{"compound": "trigonal Ti3CN2", "space_group": "#164", "method": "WC", "density of states within about 0.4 eV of the Fermi energy [states/eV per atom]": 0.368}
{"compound": "WS2", "space_group": "P63/mmc", "system": "sheet, 2 layers", "method": "rev-vdW-DF2", "electron effective mass m* [m_e]": 0.60}